{"formula": "BiO6RuTi2", "sg": "R3, no. 146", "xc": "SevenNet-l3i5 (machine-learned potential)", "elastic stiffness coefficient c44 [GPa]": 43.76}
{"formula": "GaLu2O6Sc", "sg": "P-6m2, no. 187", "case": "on the lattice of Lu2GaAlO6", "xc": "DFT (LDA)", "theoretical minimum direct band gap [eV]": 2.782}